Formula & Space group & Theory & E_hull [meV atom⁻¹] & Crystal density [g/cm^3] & Energy of formation including the spin-orbit interaction [eV/atom] \\
\hline
SrNiPuO₆ & C2/c & r2SCAN+U & 97 & 6.31 & -2.334 \\